Calculated properties

amorphous InGaZnO4, In atom (bonded to 5 O at 2.05 to 2.20 Å), defect-free, quenched sample 5 by r²SCAN with semicore states (remark: such values missed their lab check, which had only other elements; a learned potential made the glass) → ¹¹⁵In quadrupolar coupling constant C_Q -100 MHz